DFT results

Within AMSET without the carriers' screening of phonons (r2SCAN's bands fitted to HSE06's, with spin-orbit coupling), Na2AuAs in Cmcm is found to have a relative contribution of polar optical phonons to hole scattering in the pure crystal at 600 K of 82 %, a thermoelectric power factor (PF) anisotropy ratio, best/worst axis, with hole doping optimized for the best axis (AMSET, T = 600 K) of 17.5, a maximum p-type power factor along the best axis at 600 K from AMSET of 44.2 μW/(cm K²), an electrical conductivity σ computed with AMSET for 10¹⁹ cm⁻³ hole doping at 600 K of 31 S/cm and a μ$_{p}$ from AMSET at 600 K and 10¹⁹ holes/cm³ of 19 cm²/(V s).